DFT results

clean GaN(000-1) with a 2×2 Ga-adatom reconstruction, reaction GaCH3(g) → GaCH3* (adsorption of a growth species), 1.05 nm² surface cell; RPBE//r2SCAN+rVV10 (remark: not checked against measurements; a bond of the slab itself opens; includes a rearrangement of the surface); adsorption energy (negative if bound): -2.58 eV
single H2O molecule on a suspended graphene membrane with one hydrogen-passivated pore (six atoms of one ring removed, 6 edge sites, one H per site); RPBE-D3(0) on r2SCAN+rVV10 geometries (remark: r2SCAN+rVV10 missed its lab check on the few such cases measured); adsorption energy (in its physisorption well, negative if bound): -0.290 eV
pristine (11-20) facet of AlN, reaction InCH3(g) → InCH3* (adsorption of a growth species), 1.07 nm² supercell; HSE06-D3(BJ)//r2SCAN+rVV10 (remark: not checked against measurements); adsorption energy (negative if bound): -2.50 eV
dimethylaluminum chloride (DMAC) adsorbed on F-terminated Si(111) with one F per outermost Si atom, 0.87 intact molecules per nm²; rev-vdW-DF2//r2SCAN+rVV10 (remark: not checked against measurements; an idealized termination; at best metastable, as a reacted form is lower in r2SCAN+rVV10); adsorption energy (against half a free [AlMe2Cl]2 molecule): 0.25 eV